HCOOH(ads) → CHOH(ads) + O(ads) on Mo(110) at a Br precoverage of 5.3 nm⁻², 1.12 nm² cell / r2SCAN+rVV10//rev-vdW-DF2 (remark: the same calculation in rev-vdW-DF2 missed its lab check on clean surfaces' barriers; the layer rearranges into a higher form than its reference, and a lower one may exist; an adsorbed state may be short-lived; the barrier may be too high, as the path starts above the reactants' lowest state) / reverse reaction barrier with respect to separately adsorbed products 1.34 eV
the reaction Si2H6* → SiH3SiH2* + H* on Ir(111) precovered with 3.1 acac per nm², 1.61 nm² cell, acac: acetylacetonate / RPBE//rev-vdW-DF2 (remark: the layer rearranges into a lower form than its reference; the layer rearranges into a higher form than its reference, and a lower one may exist; the layer has a lower arrangement that the search missed; the barrier may be too high, as the path starts above the reactants' lowest state; the search may have missed a lower arrangement of the layer; the saddle is mainly another motion than the bond's breaking) / reverse reaction barrier with respect to separately adsorbed products 1.53 eV
reaction SiH4* → SiH3* + H* on Si-terminated tetragonal MoSi2(112) precovered with 4.0 N(CH3)2 per nm², 1.24 nm² cell / RPBE//rev-vdW-DF2 (remark: an adsorbed state may be short-lived; the saddle has no imaginary mode on a rigid slab) / reverse reaction barrier with respect to separately adsorbed products 1.42 eV
elementary step CH<sub>3</sub>OH* → CH<sub>3</sub>O* + H* on CH<sub>2</sub>CHCH<sub>2</sub>-covered Rh(111) with 3.0 preadsorbed CH<sub>2</sub>CHCH<sub>2</sub> per nm², 1.01 nm² cell / RPBE//rev-vdW-DF2 / reverse reaction barrier with respect to separately adsorbed products 0.71 eV